DFT results

Formula  Symmetry  Functional  Result
SrUO2(SeO3)2  P-1  r²SCAN  electrons per atom (filled shells, O 2p) 4.7; band centre from the valence band top (filled shells, O 2p) -2.41 eV
Pd2HfGa  Pmmn  r²SCAN  electrons per atom (filled shells, Ga 4p) 2.5; band centre from the Fermi level (filled shells, Ga 4p) -3.32 eV
Bi6SbO12  R-3  r²SCAN  electrons per atom (filled shells, Sb 5p) 1.1; band centre from the Fermi level (filled shells, Sb 5p) -4.68 eV; electrons per atom (filled shells, O 2p) 5.0; band centre from the Fermi level (filled shells, O 2p) -2.51 eV
Ni5Cr(PO4)6  R3  r2SCAN+U  electrons per atom (filled shells, Ni 3d) 8.1; band centre from the valence band top (filled shells, Ni 3d) -2.70 eV; electrons per atom (filled shells, Cr 3d) 3.9; band centre from the valence band top (filled shells, Cr 3d) -3.63 eV; electrons per atom (filled shells, P 3p) 1.0; band centre from the valence band top (filled shells, P 3p) -5.27 eV
RbLuMgTe3  P21/m  r2SCAN+rVV10  electrons per atom (filled shells, Rb 4p) 6.0; band centre from the valence band top (filled shells, Rb 4p) -11.12 eV; electrons per atom (filled shells, Lu 5d) 1.9; electrons per atom (filled shells, Lu 4f) 14; band centre from the valence band top (filled shells, Lu 4f) -4.82 eV; electrons per atom (filled shells, Te 5s) 1.8
SrIrZnSn  R3m  r²SCAN  electrons per atom (filled shells, Ir 5d) 8.5; band centre from the Fermi level (filled shells, Ir 5d) -2.23 eV; electrons per atom (filled shells, Zn 3d) 10; band centre from the Fermi level (filled shells, Zn 3d) -7.28 eV; electrons per atom (filled shells, Sn 5s) 1.6; band centre from the Fermi level (filled shells, Sn 5s) -7.68 eV
Sr6N3I2Cl  P-3m1  r2SCAN+rVV10  electrons per atom (filled shells, N 2p) 4.9; band centre from the valence band top (filled shells, N 2p) -0.33 eV; electrons per atom (filled shells, I 5p) 5.7; band centre from the valence band top (filled shells, I 5p) -3.31 eV; electrons per atom (filled shells, Cl 3p) 5.7; band centre from the valence band top (filled shells, Cl 3p) -4.96 eV
LaYPd2  P21/m  r²SCAN  electrons per atom (filled shells, Pd 4d) 9.3; band centre from the Fermi level (filled shells, Pd 4d) -3.42 eV
RhAuZn2  P4/mmm  r²SCAN  electrons per atom (filled shells, Rh 4d) 8.8; band centre from the Fermi level (filled shells, Rh 4d) -2.25 eV; electrons per atom (filled shells, Au 5d) 9.7; band centre from the Fermi level (filled shells, Au 5d) -5.38 eV; electrons per atom (filled shells, Zn 3d) 10; band centre from the Fermi level (filled shells, Zn 3d) -7.56 eV
PdGaGe  F-43m  r²SCAN  electrons per atom (filled shells, Ge 4s) 1.4; band centre from the Fermi level (filled shells, Ge 4s) -8.52 eV; electrons per atom (filled shells, Ge 4p) 2.6; band centre from the Fermi level (filled shells, Ge 4p) -3.64 eV
Tb4GaSbS9  Aea2  r²SCAN  electrons per atom (filled shells, Sb 5p) 2.4; electrons per atom (filled shells, S 3p) 4.7; band centre from the valence band top (filled shells, S 3p) -2.01 eV
Sc8CuGa2  C2/m  r²SCAN  electrons per atom (filled shells, Sc 3d) 1.9; band centre from the Fermi level (filled shells, Sc 3d) -1.18 eV; electrons per atom (filled shells, Cu 3d) 9.7; band centre from the Fermi level (filled shells, Cu 3d) -3.41 eV; electrons per atom (filled shells, Ga 4s) 1.3; band centre from the Fermi level (filled shells, Ga 4s) -6.59 eV
SrPtGeO5  C2/c  r²SCAN  electrons per atom (filled shells, O 2p) 5.0; band centre from the valence band top (filled shells, O 2p) -4.39 eV
La2PtZn4Ga3  P-4m2  r²SCAN  electrons per atom (filled shells, Zn 3d) 9.9; band centre from the Fermi level (filled shells, Zn 3d) -7.44 eV; electrons per atom (filled shells, Ga 4s) 1.4; band centre from the Fermi level (filled shells, Ga 4s) -6.51 eV; electrons per atom (filled shells, Ga 4p) 2.9; band centre from the Fermi level (filled shells, Ga 4p) -2.48 eV
PaTc2Al  P4/mmm  r²SCAN  electrons per atom (filled shells, Al 3p) 1.9; band centre from the Fermi level (filled shells, Al 3p) -2.96 eV
NaCaPaO4  Imma  r²SCAN  electrons per atom (filled shells, Pa 6d) 1.6; band centre from the valence band top (filled shells, Pa 6d) -2.60 eV; electrons per atom (filled shells, Pa 5f) 1.5; band centre from the valence band top (filled shells, Pa 5f) -1.32 eV; electrons per atom (filled shells, O 2p) 4.9; band centre from the valence band top (filled shells, O 2p) -1.65 eV